First-principles data

crystal & space group & case & functional & remark & result \\
\hline
beta-gallium sesquioxide & - & In at the Ga position paired with Ca at the Ga position, charge +1, spin 1, on the Ga site with 6 O at a mean 2.00 Å and the Ga site with 6 O at a mean 2.00 Å, about C1 symmetry, nucleus: O with 2 Ga at 1.90 to 2.07 Å and 1 Ca at 2.31 Å, 3.67 Å from the atom with the most spin & hybrid DFT (HSE06) & - & p contribution to the site's PAW-sphere spin magnetisation 0.674 electrons \\
the reaction Ru(cymene)(chd)* → Ru(cyclo[C(C(CH3)2)CHCHC(CH3)CHCH])(chd)* + H* on Ru(0001) precovered with 7.5 O per nm² & - & 1.59 nm² cell, chd: 1,3-cyclohexadiene, cymene: p-cymene & rev-vdW-DF2 & this method missed its lab check on clean surfaces' barriers; includes a transfer of charge that depends on the cell, and is probably overstated & activation energy from the adsorbed reactant 0.68 eV \\
aqueous [Pb(C$_2$H$_7$NO)$_2$(H$_2$O)$_2$]²⁺ ion & - & pentagonal pyramidal, singlet, ligand bound by 2 alcohol OH and 2 amine N, protonated at coordinated alcohol O ×2; ligand, in any protonation state: ethanolamine & ωB97M-V/SMD//B3LYP-D4 with 12 explicit outer waters & - & total IAO charge on the outer water molecules 0.20 e \\
Ni(CH$_2$CHCH$_2$)$_2$* → Ni(CH$_2$CHCH$_2$)* + CH$_2$CHCH$_2$* on Cl-precovered (5.2 nm⁻²) Ni/Si-terminated NiSi(111) & - & supercell area of 1.16 nm² & RPBE//rev-vdW-DF2 & the layer rearranges into a higher form than its reference, and a lower one may exist; the search may have missed a lower arrangement of the layer; it binds differently on the clean surface & ΔE$_a$,app (covered − clean), with gas-phase reference states 1.58 eV \\
Al & Fm-3m & I trapped at a vacancy, I next to 12 Al, including the vacancy's formation, I taken from I2 gas & PBEsol on rescaled r2SCAN geometries & not checked against measurements & E$_{sol}$ (no ZPE) 2.34 eV; energy of dissolution (r2SCAN ZPVE included) 2.35 eV \\
isolated Ni adatom on Hf(0001) & - & - & r2SCAN+rVV10 & this method missed its lab check on barriers; the program warned about an electronic state; the slab's magnetism may be an artefact & hopping barrier along the easiest diffusion direction 0.212 eV \\
Al at the Σ3 (112)[1-10] symmetric tilt grain boundary in bcc W & - & substituting on the most compressed W site, one solute atom per 0.74 nm² & DFT (r2SCAN) & this method missed its lab check & solute binding energy relative to a substitutional site in bulk W, negative if bound 0.11 eV \\
a free-standing (100) film of 6 cation layers cut from rutile (P42/mnm) TiO2 & - & 2×2 cell, with 1 × (O replaced by 2 Cl) on each face per 54 Å² cell & r2SCAN+rVV10 & not checked against measurements; the k-mesh can miss a band edge & E$_{vac}$ − E$_{CBM}$(bulk) averaged over both faces 5.84 eV \\
SiO$_2$/Si(001) (model 3) & - & O atom (bonded to 2 Si at 1.61 Å with an angle of 140°; 3.6 Å from the defect's centre; 3.0 Å into the amorphous SiO2 from the interface) at a Si dangling bond (backed by three Si, a centre of the Pb family) with added SH (charge 0; 0.3 Å into the amorphous SiO2 from the interface) in a stack & hybrid DFT (HSE06) & one small model of the interface & ground-state IAO charge of O -0.92 e \\
Ir(111) (clean) & - & band of the antisymmetric deformation of CH3 bonded to C (2 modes per cell) at the reacting site before the step Et* + H* → C2H6 (earlier: C2H6 dissociates at a bond to H), 1.0 nm² surface cell & r2SCAN+rVV10 & such values missed their lab check in r2SCAN+rVV10 & intensity-weighted band center in the harmonic approximation 1436 cm-1; harmonic wavenumber ν̃ of the deuterated analogue (D instead of H) 1050 cm-1 \\
wurtzite AlN & P63mc & Au on Al's site, net spin 1 μB at charge -1 and 0 μB at charge -2 & HISS & such values missed their lab check & relaxation energy in charge state -1, from the equilibrium geometry of charge state -2 0.73 eV; electron–phonon coupling strength (Huang–Rhys factor) in charge state -1, from the geometry of charge state -2 23; ħω_eff, charge state q = -1, along the -1/-2 configuration coordinate 25 meV; relaxation energy in charge state -2, from the equilibrium geometry of charge state -1 0.78 eV; electron–phonon coupling strength (Huang–Rhys factor) in charge state -2, from the geometry of charge state -1 26; ħω_eff, charge state q = -2, along the -1/-2 configuration coordinate 24 meV \\
polar orthorhombic (Pca21) HfO2 with Sc on 6.25% of the cation sites and Mo on 3.12% of the cation sites & - & stress-free, one quasi-random Hf29Sc2MoO64 cell, uniform polarization reversal through the tetragonal structure & r2SCAN+rVV10 & not checked against measurements & activation barrier for ferroelectric switching 68.1 meV per formula unit; energy offset of the reversed-polarization state from the starting state, without dopant migration -2.1 meV per formula unit; ferroelectric polarization P$_s$ along c, half of the total reversal 2P_s 54.0 μC/cm2 \\
α-cristobalite SiO$_2$(101) slab bearing 4.9 single silanols (≡Si-OH) per square nanometer of surface & - & band of the Si-O stretch of OH bonded to Si (mixed with the motion of the slab's own bonds; the lower in wavenumber of 2 such; one mode per cell) at the reacting site before the step O-HfI3* + H2O → O-HfI2(OH)* + HI (earlier: HfI4 binds at O-H and loses I as HI), 1.6 nm² surface cell & rev-vdW-DF2 & not checked against measurements & out-of-plane IR intensity per cell 13 km/mol \\
H interstitial in an amorphous In-W mixed oxide (In:W = 14:1 by moles of metal) & - & simulation cell of 156 atoms, sample ID 5, Fermi level at the conduction band bottom, energies vs. ½H$_2$ & HISS & a learned potential made the glass; not checked against measurements & E$_{form}$ (q = +1, most stable site) -1.26 eV; minimum E$_{form}$ over sites (q = -1, non-hydride structures omitted at q = -1) 0.50 eV; E$_{form}$ at the most stable site (OH beside 2 trapped e⁻, q = -1) -0.38 eV \\
Si(OH)$_2$F–OSi(OH)$_3$ + H2O (aqueous Si–O cleavage assisted by HF, SiO$_2$ cluster model) & - & with 3 extra explicit water molecules and 1 M etchant, via an associative route & PBE0-D3(BJ)/SMD//B3LYP-D4 & this method missed its lab check; the change with temperature is unreliable & decadic logarithm of the Eyring–Polanyi rate per bond in s⁻¹ at 80 °C with etchant at 1 mol dm⁻³ 2.3 \\
reaction Al(EtCp)Cl* → AlCl* + (EtCp)* on Al/Ru-terminated RuAl(110) & - & - & harmonic transition-state theory on r2SCAN+rVV10//rev-vdW-DF2 & the same calculation in rev-vdW-DF2 missed its lab check on barriers; the slab's lower magnetic state isn't used & log10 k$_b$ (s⁻¹ per site, unit coverages) at 300 °C 8.0 \\
gas-phase dissociative ionization e⁻ + S(NHMe)(NEtMe) → S(NEtMe)⁺ + NHMe + 2 e⁻ & - & - & CCSD(T)//ωB97X-D3(BJ) & not checked against measurements & thermochemical onset at 0 K 9.75 eV \\
reactant complex of the gas-phase ligand exchange Ru(acac)3 + BH3 → RuH(acac)2 + BH2OC(CH3)(CHC(CH3)(O)) & - & doublet; acac: acetylacetonate & ωB97M-V//ωB97X-D3(BJ) & not checked against measurements & ΔH(298 K) relative to separated reactants -73.0 kJ/mol \\
a-InZnO (In:Zn = 2:1) & - & O atom (neighbours Zn at 1.88 Å (which has 4 O), In at 2.09 Å (5 O), In at 2.13 Å (6 O); 3.49 Å from the defect) at an O vacancy (charge +2; the missing O was bonded to 3 In; nearest metals In at 2.1 Å, In at 2.5 Å, In at 2.8 Å, Zn at 3.0 Å and Zn at 3.3 Å) & HSE06 ΔSCF on r2SCAN geometries & not checked against measurements; a learned potential made the glass; includes a lasting rearrangement of the glass; without the cell's charged background, about 0.2 eV higher per unit of positive charge & E$_B$(O 1s) − ⟨E$_B$(O 1s, defect-free film)⟩ -0.24 eV \\
2×1-reconstructed Si(100) surface with each dimer atom capped by a single hydrogen atom & - & reaction Si-H* + SiH3Me → Si-SiH2Me* + H2 (ligand exchange on a hydrogen-ended surface), cell area 1.18 nm² & r2SCAN+rVV10 & not checked against measurements & adsorption energy E$_{ads}$ of the reactant (negative = exothermic) -0.22 eV; E(separated products) − E(separated reactants) -0.19 eV \\
[Ba(C$_{10}$H$_{12}$N$_2$O$_8$)(H$_2$O)$_2$]2− in water & - & roughly dodecahedral, singlet, ligand bound by 2 amine N and 4 carboxyl O; ligand, in any protonation state: ethylenediaminetetraacetate & ωB97M-V/SMD//B3LYP-D4 with 12 explicit outer waters & - & total IAO charge on the outer water molecules -0.63 e \\
the gas-phase ligand exchange Mo(CH2CHCH2)4 + AlH3 → MoH(CH2CHCH2)3 + AlH2(CH2CHCH2) & - & - & ωB97M-V//ωB97X-D3(BJ) & not checked against measurements & ΔH$_{rxn}$ at 298 K 18.4 kJ/mol; reaction Gibbs energy Δ$_r$G at 100 °C and 1 bar -11.1 kJ/mol; reaction Gibbs energy Δ$_r$G at 200 °C and 1 bar -18.6 kJ/mol; reaction Gibbs energy Δ$_r$G at 300 °C and 1 bar -26.1 kJ/mol; reaction Gibbs energy Δ$_r$G at 400 °C and 1 bar -33.6 kJ/mol \\
amorphous In-Zn oxide (In:Zn = 1:2) & - & In atom (with a share of the trapped electrons; neighbours O at 2.10, 2.13, 2.17 and 2.18 Å; nearest metal In at 2.91 Å; 2.94 Å from the defect) at interstitial H (charge -1; as a hydroxyl; nearest metals Zn at 2.5 Å, Zn at 2.6 Å, Zn at 2.7 Å, Zn at 2.8 Å and Zn at 2.9 Å) & HSE06 ΔSCF on r2SCAN geometries & not checked against measurements; a learned potential made the glass; it may ionize in a larger cell; metals trap two of the electrons, and in HSE06 such forms are almost never as stable as charge +1; includes a lasting rearrangement of the glass; without the cell's charged background, about 0.2 eV higher per unit of positive charge & E$_B$(In 3d) − ⟨E$_B$(In 3d, defect-free film)⟩ -0.47 eV \\
Ge(100)-(2×1):SH,H (one SH and one H per dimer, same-side SH ordering along the row) & - & recoil ejection of GeH from the surface, whole GeH group kicked along the outward surface normal, 3 Ge–Ge bonds to the surface, group's Ge atom 2.34 Å below the topmost atom, 1.28 nm² cell, 0 K & PBEsol on r2SCAN geometries & the same calculation in r2SCAN missed its lab check on differences between elements' cohesive energies & unrelaxed binding energy of GeH (cost of removal as a neutral unit, all atoms fixed) 5.55 eV \\